When a neutral C interstitial in Co (Fm-3m) (27-atom cell) is calculated with DFT (PBEsol), the D(E) averaged from about 0.4 eV below to about 0.4 eV above EF is 1.118 states/eV per atom, the degree of spin polarisation around EF is -52.65 %, the cell spin magnetic moment is 39.75 Bohr magnetons and the maximum spin magnetic moment on a single atom is 1.684 Bohr magnetons.

When tetragonal PWO(001) (6.1 Å thick) is calculated with DFT (PBE), the ionization energy is 7.35 eV.

When the (100) surface of CrTaO4 (Cmmm) (12.9 Å film) is calculated with DFT (PBEsol), the surface energy is 1.58 J m-2.

We ran r2SCAN meta-GGA on platinum-site iridium (Ir_Pt) in C1b MnPtSn (25% Ir doping) and found that its D(E) averaged from about 0.4 eV below to about 0.4 eV above EF is 0.566 states/eV per atom, its degree of spin polarisation around EF is -22.82 %, its cell spin magnetic moment is 15.69 Bohr magnetons and its maximum spin magnetic moment on a single atom is 4.055 Bohr magnetons.

When triclinic Na4SeO5 (P-1, #2) is calculated with DFT (PBE), the density ρ is 3.259 g/cc, the mean distance to the closest neighbouring atom is 1.998 angstrom, the a is 5.614 angstrom, the b lattice parameter is 5.708 angstrom, the c-axis lattice parameter is 8.824 angstrom and the average distance d_avg from Se to the 6 nearest atoms is 2.004 angstrom.

We ran MS2 on strontium-site calcium (Ca_Sr) in rhombohedral SrAg2Ga (R-3m, #166) (25% Ca doping) and found that its D(E) averaged from about 0.4 eV below to about 0.4 eV above EF is 0.464 states/eV per atom.

When Cu3Al (P21/m) is calculated with DFT (PBEsol), the D(E) averaged from about 0.4 eV below to about 0.4 eV above EF is 0.279 states/eV per atom.

We ran DFT (PBE) on trigonal CoCu2(11-20) (P-3m1, #164) (6.2 Å thick) and found that its net spin moment is 0.56 μB per atom.

We ran DFT (PBE) on platinum-site gold (Au_Pt) in orthorhombic FeCoPtNi (Pmmm, #47) (25% Au-doped, -1% (001) epitaxial strain ({001} in tetragonal indexing)) and found that its D(E) averaged from about 0.4 eV below to about 0.4 eV above EF is 0.808 states/eV per atom, its degree of spin polarisation around EF is -52.14 %, its cell spin magnetic moment is 21.99 Bohr magnetons and its maximum spin magnetic moment on a single atom is 2.899 Bohr magnetons.

We ran optB86b-vdW on neutral cobalt on the germanium site (Co_Ge) in rhombohedral ordered CoGe0.25Si0.75 (R3, #146) (32-atom simulation cell, with respect to the elemental phases) (remark: doubtful: it includes the strain energy of another functional's geometry) and found that its energy of formation is 1.10 eV.

We ran MACE-MPA-0 (machine-learned potential) on cubic MnCoSn2(110) (Fm-3m, #225) (4.4 Å thick) (remark: not the ground state) and found that its surface energy is 0.46 J m-2.

We ran r2SCAN+D3(BJ) on orthorhombic Cu2SO4 (copper(I) sulfate) (Fddd, #70) and found that its calculated width of the largest electronic gap close to EF is 1.614 eV and its calculated HOMO-LUMO energy gap ΔEHL is 1.614 eV.

When monoclinic HfTa4C5 (tetratantalum hafnium pentacarbide) (C2/m, #12) is calculated with DFT (PBEsol), the shortest interatomic distance d_min is 2.214 angstrom.

We ran DFT (PBE) on a neutral missing cadmium atom (v_Cd) (site 6 of 6) in trigonal Cd6SSe5 (P3m1, #156) (36-atom simulation cell, with respect to the elemental phases) (remark: doubtful: it includes the strain energy of another functional's geometry) and found that its energy of formation is 3.06 eV.

We ran DFT-LDA on the (010) surface plane of monoclinic LuTaO4 (lutetium tantalate) (Pc, #7) (5.0 Å thick) and found that its mean distance to the closest neighbouring atom is 1.935 angstrom, its distance between the top and bottom atomic planes of the slab is 4.284 angstrom and its shortest interatomic distance d_min is 1.829 angstrom.

We ran PBE+D3(BJ) on a film, in (10-10) orientation, of ZnSe (zinc selenide) (thickness: approx. 10 Å) and found that its CBM depth below vacuum is 4.06 eV.